Simulation summary

[r2SCAN+rVV10] GdSc22NbTe12Se24 (Pm): volume per atom = 26.7 Å3/atom
[HSE06 with spin-orbit coupling where it matters, at 300 K] gallium(III) phosphate (P2/c), carriers: electrons: HSE06 electron DOS mass = 0.51 m0
[G0W0 from r2SCAN (with r2SCAN's spin-orbit coupling added)] Mg₂RuCl₆ (magnesium ruthenium chloride) (R3̄): theoretical spin-orbit-corrected G0W0 minimum direct gap = 4.19 eV, lowest direct bandgap relative to the fundamental bandgap (one-shot GW with spin-orbit interaction) = 0.00 eV
[DFT (r2SCAN)] Ti₄WC₅ (titanium tungsten carbide) (P6₃/mmc): volume per atom = 10.1 Å3/atom
[DFT (r2SCAN)] Pt4Cu8Be36H (P1), no spin: volume per atom = 8.9 Å3/atom
[DFT (r2SCAN)] Er-Pt compound ErPt (Pnma): G = 38 GPa, Young's modulus = 103 GPa
[DFT (r2SCAN)] Na₃Ru₄O₁₂ (sodium ruthenium oxide) (R3̄), element: H: average binding energy Eb of H inserted into the lattice voids = 1.73 eV, relative volume change on filling with hydrogen = -0.8 %, incorporated H content x (atoms/f.u.) = 1
[r2SCAN+rVV10] Zn₂SnSe₄ (zinc tin selenide) (I4̄), point defect Agᵢ (remark: may include the filling of a band): Ag binding energy (one added atom) = -1.00 eV
[RPBE] Sc-Co-Ga compound Sc₂Co₃Ga (P6₃/mmc), (101̄2) surface (remark: on (10−12), next to Co and Sc): dissociative chemisorption energy of N₂ with fragments on neighbouring sites at the RPBE level = -1.18 eV
[r2SCAN+rVV10] KSnAs (potassium tin arsenide) (P3̄m1): magnetic moment = 0.00 Bohr magnetons per atom
[DFT (r2SCAN)] CsZr₁₀O₄N₈ (P2₁/m): volumetric mass density = 6.29 g/cm3, energy above the convex hull of competing phases = 27 meV per atom, atomisation energy per atom = 6.97 eV/atom, density of states at the Fermi level = 0.14 per eV per atom
[DFT (r2SCAN)] W-Os compound WOs₃ (P6₃/mmc): bulk modulus B = 399 GPa